Calculated properties

When nickel in an interstitial position in 4H-CSi (in its lowest form at each charge) is calculated with DD-r²SCAN (remark: not checked against measurements), the relaxation volume ΔV_rel of the 0 charge state is 8.2 Å³, the biaxial strain coefficient of the formation energy, (001) plane, tensile strain positive, charge state q = 0 is -220 meV/% and the strain derivative of the defect formation energy under uniaxial tension along [100], charge state 0 is -88 meV/%.

We ran r²SCAN on a substitutional phosphorus impurity at the oxygen site in corundum (Al2O3) (in its lowest form at each charge) (remark: not checked against measurements) and found that its relaxation volume ΔV_rel of the 0 charge state is 16.7 Å³.

We ran r²SCAN on a substitutional fluorine impurity at the oxygen site in m-HfO2 (in its lowest form at each charge) (remark: not checked against measurements) and found that its relaxation volume (charge state -1, electron reservoir at the VBM) is 5.0 Å³, its relaxation volume at charge -1, Fermi level at the bottom of the conduction band is 4.1 Å³, its slope of defect formation energy vs. (001) biaxial tensile strain, charge state -1, Fermi level at VBM is -83 meV/% and its strain derivative of the defect formation energy under uniaxial tension along [100], charge state -1, Fermi level at the VBM is -88 meV/%.

We ran PBEsol on interstitial Ta in wurtzite AlN in P63mc (in the lowest form on its migration path) (remark: not checked against measurements) and found that its relaxation volume (charge state +2, electron reservoir at the VBM) is 20.4 Å³ and its relaxation volume at charge +2, Fermi level at the bottom of the conduction band is 33.6 Å³.

We ran HSE06 on a substitutional nickel dopant in Si (in its lowest form at each charge) and found that its relaxation volume (charge state +1, electron reservoir at the VBM) is -6.6 Å³, its relaxation volume at charge +1, Fermi level at the bottom of the conduction band is -9.5 Å³, its lowest (most negative or least positive) strain derivative of the formation energy among defect orientations, (001) biaxial tension, charge state +1, Fermi level at the valence band maximum is 10 meV/%, its max. slope of formation energy vs. (001) biaxial tensile strain across orientational variants of the defect, q = +1, EF = VBM is 71 meV/%, its lowest slope of formation energy vs. tensile strain among defect orientations, uniaxial stress along [110], charge +1, Fermi level at the valence band maximum is -42 meV/% and its max ∂E_form/∂ε for [110] uniaxial stress, tension positive, maximum taken over orientations, charge state q = +1, εF = VBM is 52 meV/%.